compound & space group & method & result & observed \\
\hline
Li3VSe4 & P-43m & r2SCAN & magnetic moment 0.00 μB per atom & - \\
BaHg & Pm-3m & r²SCAN+rVV10 & transparency bandwidth above the lowest plasmon energy 0.00 eV; width of the hyperbolic energy window 0.00 eV; C* (CIE L*C*h) 6; CIELAB L* 83; a* value 0.00; b* -6 & - \\
hexagonal Ti$_2$CP & P6$_3$/mmc, No. 194 & r2SCAN & min. optical phonon freq. (Γ point) 157 cm-1; maximum zone-center phonon frequency without the nonanalytic correction 571 cm-1 & - \\
tetragonal BaY$_2$Si$_3$O$_{10}$ & P4/mmm, No. 123 & HSE06 & calculated E$_g$ (direct) 5.44 eV & - \\
monoclinic ScRhPd$_2$H$_2$ & C2, No. 5 & r2SCAN & minimum over directions of the r2SCAN phonon-limited resistivity ρ at 300 K 15.08 uOhm cm; maximum-to-minimum directional resistivity ratio from the r²SCAN functional 1.42; Ziman resistivity ρ$_e$-ph at T = 77 K (r²SCAN) 2.69 uOhm cm; temperature coefficient of the phonon-limited resistivity at 300 K 0.42 % per K; r2SCAN Drude scattering time τ at 300 K 21.0 fs; unscreened plasma frequency ω$_p$ from the r²SCAN functional 3.53 eV & - \\
monoclinic LaTi$_2$O$_5$F & Cm, No. 8 & r2SCAN & cell volume per atom 13.4 Å³/atom & - \\
trigonal BaNbO$_2$N & P3$_1$, No. 144 & r2SCAN & crystallographic density D$_x$ 6.45 g/cm³; signed distance to the hull of all other phases (positive above) -48 meV/atom; cohesive energy 6.33 eV atom⁻¹ & - \\
tetragonal Pd$_5$AlP & P4/mmm, No. 123 & r2SCAN & formation energy -0.68 eV atom⁻¹ & - \\
alpha-boric oxide & - & r2SCAN & orientationally averaged coefficient of linear thermal expansion α$_L$ at 300 K from fully quasiharmonic r²SCAN calculations 16.2 ppm/°C; percentage of the positive CTE contribution offset by negative-Grüneisen modes at 300 K (r2SCAN) 5 % & B2O3 (amorphous): linear thermal expansion coefficient 14.93 10⁻⁶/K (293 to 323 K, glass with 0.01 mol% Na2O) \\
ilmenite-type sodium manganese trichloride & - & r²SCAN+U+rVV10 & effective hole mass m$_h$* along the direction of smallest mass 4.48 m₀; VB1–VB2 splitting at the VBM 0.31 eV & - \\
Sn2TeSe & Pmn21 & r²SCAN+rVV10 & formation energy -0.37 eV atom⁻¹ & - \\
CaBr2O4 & Fddd & r2SCAN & high-frequency dielectric constant 3.89; min. optical phonon freq. (Γ point) -58 cm-1; highest Γ-point phonon frequency including LO–TO splitting 738 cm-1 & - \\